kinetic Monte Carlo on the mean of r2SCAN and BEEF-vdW predicts that the O adlayer formed by exposing a monolayer of Mo on W(110) to 300 langmuir of O$_{2}$ at 600 K has an oxygen coverage of 1 ML.